{"formula": "HfSc4N5", "sg": "R-3m, #166", "xc": "DFT-r2SCAN", "incompressibility [GPa]": 224}
{"formula": "AlTi2Si3", "sg": "Amm2, #38", "xc": "DFT-r2SCAN", "incompressibility [GPa]": 133}
{"formula": "tetragonal PTO", "sg": "P4mm, #99", "xc": "DFT-r2SCAN", "incompressibility [GPa]": 73, "lab value": "bulk modulus = 88 GPa (tetragonal perovskite, single crystal, Brillouin light scattering)"}
{"formula": "Ga2ZnTa", "sg": "P4/mmm, #123", "xc": "DFT-r2SCAN", "incompressibility [GPa]": 139}